LiMg14Ni4TcO20 in P21/m by r2SCAN+U -> ΔH_f -2.5 eV atom⁻¹
ZnTe by r2SCAN+rVV10 -> ΔH_f -0.5 eV atom⁻¹; vs lab value: formation enthalpy = -120.5 kJ/mol (zincblende, 298 K)
Ir2SrP2 in P3_221 by r2SCAN meta-GGA -> ΔH_f -1.0 eV atom⁻¹
HgCaO2 in P6_3/mmc by r2SCAN meta-GGA -> ΔH_f -1.9 eV atom⁻¹